DFT results

When HfTiMnAu [P4mm] is calculated with HSE03, the density of states within about 0.2 eV of the Fermi level is 0.632 states/eV per atom and the mean Fermi velocity is 3.615 10⁵ m/s.